When A15 Cr3Pt [Pm-3n] (started as Pm-3n) is calculated with AM05, the N(E) within ~0.2 eV of E<sub>F</sub> is 1.500 states/eV per atom.